Computed values

With HSE03, we obtain for Ti4AgAl5 in P4/mmm an electronic density of states near the Fermi level (within about 0.2 eV) of 0.522 states/eV per atom. Calculations on PtNiSe4 in P2/m with vdW-DF-cx yield an electronic density of states near the Fermi level (within about 0.2 eV) of 0.459 states/eV per atom. Calculations on SrCdH2O2F2 in Pm with r2SCAN+D3(BJ)-ATM yield a lowest zone-center optical phonon frequency (negative if imaginary) of 64.79 cm⁻¹, a ⟨ε_∞⟩ of 2.555 and a long-wavelength index of refraction (isotropic average) of 1.598. Calculations on Mg3VRh4 in P4/mmm with PBEsol (remark: without LO-TO splitting) yield a highest optical phonon frequency at Γ of 363 cm⁻¹. Calculations on Co3CuAl2 in P4mm (+3% biaxial strain parallel to (001)) with OFR2 yield an electronic density of states near the Fermi level (within about 0.2 eV) of 0.718 states/eV per atom, an electron spin polarization in an energy window around E_F of -38.95 %, a maximum spin magnetic moment on a single atom of 1.528 μ_B, a total energy per atom referenced to zero strain of 8.789 meV atom⁻¹ and an average in-plane stress (σ_xx + σ_yy)/2 (tensile > 0) of 4.317 GPa. Calculations on ScSbO4 in P2_1/c with PBEsol yield a static dielectric constant ε_0 of 16.3. Calculations on CaInVF6 in P312 (-0.75% uniaxial strain along [0001]) with PET-OMat-S (machine-learned potential) yield a cell volume per atom of 18.5 Å3/atom. Calculations on Nb2B3 in Imm2 (on the lattice of W2B3) with r2SCAN yield an avg. NN distance r_NN of 1.961 Å and a mean first-shell distance at the Nb site of 2.327 Å.